monoclinic Ga₃AlNAs₃ (space group Pm), -0.5% equibiaxial strain in (001) | r2SCAN | wavenumber of the lowest-lying optical phonon at the Brillouin zone centre (negative if imaginary) 56.13 cm-1
FrCs3Br4 (space group Cmmm) | r2SCAN | wavenumber of the lowest-lying optical phonon at the Brillouin zone centre (negative if imaginary) 21.64 cm-1 | ε_∞ (isotropic average) 2.465 | isotropically averaged refractive index n(λ → ∞) 1.570